Computed values

compound & case & method & charge-state +1 formation energy (E$_{F}$ at the VB maximum) [eV] & charge-state 0 formation energy (E$_{F}$ at the VB maximum) [eV] \\
\hline
zinc blende boron monoarsenide & interstitial copper, in the growth that favours it most & r²SCAN with HSE06 band edges & 2.87 & 4.65 \\